Calculations on an O atom (neighbours Ga at 1.83 Å (which has 4 O), In at 2.07 Å (5 O), In at 2.27 Å (5 O); 2.6 Å from the defect) at interstitial H (charge -1; as H on metal; nearest metals In at 1.9 Å, In at 2.0 Å, In at 3.6 Å, In at 3.7 Å and In at 3.7 Å) in underdense amorphous InGaZnO4 of density 5.53 g/cm³ with LAK ΔSCF on r2SCAN geometries (remark: not checked against measurements; a learned potential made the glass; usually not the lowest form at this charge; without the cell's charged background, about 0.2 eV higher per unit of positive charge) yield an oxygen 1s core-level binding energy minus its mean value in the film without defects of -0.62 eV.